r2SCAN+rVV10 gives ZrSnSe4 (Imm2) a volume of 26 Å³/atom.
HSEsol gives a two-dimensional crystal of SnH₂F₂ (No. 4) (2L) an electron affinity of 1.6 eV.
DFT-HSE06 gives C substituting for N in ZnHfN2 (I-42d) (1 in 16) a theoretical widest gap near the Fermi level of 1.334 eV, a theoretical gap between filled and empty levels of 1.259 eV, a net spin moment of the cell of 1 μB and a largest spin moment on one atom of 0.342 μB.
PET-OMAD-S (machine-learned potential) gives a B-on-C substitution (B_C) (site 2 of 2) in Hf₄Ti₂Al₃C₃ (hafnium titanium aluminum carbide) (No. 15) (1/6 substitution) a substitution energy of 1.4 eV.
MS2 gives a two-dimensional crystal of 1T-HfS₂ (thickness 1 layer) a theoretical smallest direct gap of 2.324 eV.
DFT (LDA) predicts that the (100) surface plane of NpCu₂Ge₂ (neptunium copper germanide) (No. 139) (8.0 Å slab) (remark: doubtful: it includes the strain energy of another functional's geometry) has a surface energy of 1.9 J/m2.
DFT-r2SCAN gives a Ge-on-As substitution (Ge_As) in Sr₃As₂ (strontium arsenide) (No. 164) (1/12 substitution) a net spin moment of the cell of 1.002 μB and a largest spin moment on one atom of 0.234 μB.
DD-RSH-CAM predicts that neutral interstitial Ag (Agᵢ) in Fr₂AgAuCl₆ (francium silver gold chloride) (No. 139) (30-atom supercell) has a theoretical widest gap near the Fermi level of 0.841 eV, a theoretical gap between filled and empty levels of 0.131 eV, a net spin moment of the cell of 1 μB and a largest spin moment on one atom of 0.456 μB.
DFT-r2SCAN gives ZrNH (110) (No. 216) (7.0 Å slab) an electron affinity of 2.5 eV.
MACE-MPA-0 (machine-learned potential) predicts that intermetallic ScTiIrNi (No. 216) has a longitudinal speed of sound in a polycrystal of 4.788 km/s, a transverse speed of sound in a polycrystal of 1.937 km/s and an elastic Debye temperature of 261.7 K.
DFT-r2SCAN gives the (10-11) surface of ZrCo6Si6 (P6/mmm) (3.7 Å film) (remark: doubtful: it includes the strain energy of another functional's geometry) a surface energy of 2.3 J/m2.
r2SCAN+rVV10 gives the (10-10) surface of MgNi4Ga3 (R-3m) (4.7 Å film) (remark: doubtful: the cells may differ in a second way, such as a distortion that only some of them made, so their differences needn't come from the stated change) a surface energy of 1.6 J/m2.